Calculated properties

tetragonal K4 Mg3 P4 Zn1 [No. 111] by HSE06 → formation enthalpy -0.7 eV per atom